Computed values

According to HSE06 (on a learned potential's structures, which DFT didn't relax again where its forces were small, with any size correction from that potential's own relaxations, and in HSE06's lattice), GaLiO2 (No. 122) (ion: H, by: interstitial, directions: 3) has a HSE06 3D percolation barrier for interstitial H migration of 0.35 eV. According to HSE06 (on a learned potential's structures, which DFT didn't relax again where its forces were small, with any size correction from that potential's own relaxations, and in HSE06's lattice), Ac2AlFeO6 (No. 148) (ion: H, by: interstitial, directions: 3) has a HSE06 3D percolation barrier for interstitial H migration of 0.35 eV.